## a-InGaZnO4, O atom (bonded to 1 In and 3 Zn; 3.94 Å from the defect) at an O vacancy holding two H (charge 0; as two H on metals; the missing O was bonded to 1 In, 1 Ga and 1 Zn; nearest metals Ga at 1.8 Å, Zn at 2.2 Å, In at 2.3 Å, Zn at 2.8 Å and Ga at 3.6 Å)
HSE06 on r²SCAN geometries results
remark: such values missed their lab check; a learned potential made the glass; includes a lasting rearrangement of the glass
¹⁷O C_Q: 1.70 MHz